DFT results

We ran RPBE on r2SCAN+rVV10 geometries on a short-circuited Mo(110)/wurtzite Al<sub>0.67</sub>Sc<sub>0.33</sub>N(0001)/Mo(110) capacitor (8 cation planes thick, ordered alloy with zigzag chains of the rarer cation, bcc Mo strained to fit the film, single domain, with Si in place of all the outermost cations at its top interface, polarized toward the top interface) (remark: the same calculation in HSE06 missed its lab check) and found that its electron barrier (interface that the polarization points away from) is 0.89 eV, its electron barrier (interface that the polarization points toward) is 1.83 eV, its hole barrier (interface that the polarization points away from) is 2.14 eV and its hole barrier (interface that the polarization points toward) is 1.21 eV.
When a Zn atom (bonded to 4 O; 3.02 Å from the defect) at interstitial H (charge -1; as H on metal; nearest metals Zn at 1.7 Å, Zn at 1.8 Å, In at 2.9 Å, Zn at 3.0 Å and Zn at 3.2 Å) in amorphous InZnO_x (In/Zn = 1/2) is calculated with r2SCAN meta-GGA (remark: such values missed their lab check; a learned potential made the glass; usually not the lowest form at this charge; the sign means little, as η is near 1), the quadrupole coupling C_Q of ⁶⁷Zn is 19.6 MHz and the field-gradient asymmetry η is 0.93.
When an O vacancy near the interface of nitrided SiO2 on 4H-SiC(11-20) (2.0 Å into the amorphous SiO2 from interface 1, at a site bonded to 2 Si, Fermi level at the VBM of 4H-SiC, against O2 molecules) is calculated with r2SCAN meta-GGA (remark: one site in one model; not checked against measurements), the formation energy (charge +2) is 6.63 eV, the formation energy (charge +1) is 6.70 eV and the formation energy (charge 0) is 5.58 eV.
When the homogeneous gas reaction in which Ni(CO)<sub>3</sub> oxidatively adds HF to afford NiHF(CO)<sub>3</sub> is calculated with PW6B95-D3(BJ)//ωB97X-D3(BJ) (remark: the same calculation in ωB97M-V missed its lab check on activation energies), the activation enthalpy at 298 K (from separated reactants, singlet path) is 162.4 kJ/mol.